DFT results

amorphous InGaZnO4 of low density (5.53 g/cm³), Zn atom (bonded to 4 O; 2.47 Å from the defect) at interstitial H (charge -1; as a hydroxyl; nearest metals Ga at 2.4 Å, Zn at 2.5 Å, Ga at 2.7 Å, In at 2.9 Å and Zn at 3.0 Å) by r2SCAN (remark: such values missed their lab check; a learned potential made the glass; metals trap two of the electrons, and in HSE06 such forms are almost never as stable as charge +1; includes a lasting rearrangement of the glass) → zinc-67 quadrupolar coupling C_Q 22.7 MHz, electric field gradient asymmetry parameter 0.22